Calculated properties

[r²SCAN+rVV10] H-covered 3C-SiC(001)-2×1, reaction SiH2Cl2(g) + H* → SiH2Cl* + HCl(g) (exchange with a surface group; the two bonds swap partners) at a surface Si atom, 1.52 nm² cell: d_Si-Si (new bond, final state) = 2.37 Å
[r²SCAN+rVV10] H/Si(110) surface, H-covered everywhere but the reaction site, reaction SiH3CH3(g) → SiH2CH3* + H* (dissociative adsorption) at two top atoms that face each other across a trough (bare Si and bare Si), cell cross-section 1.25 nm² parallel to the surface: d_Si-Si (new bond, final state) = 2.36 Å, H-Si bond length of the newly formed bond in the product = 1.49 Å